Computed values

According to r²SCAN, Tl2GeO3 [Pnma] has a bulk modulus of 19 GPa.
At the PBEsol level, Al3GeP2 [I-4m2] shows a bulk modulus of 75 GPa.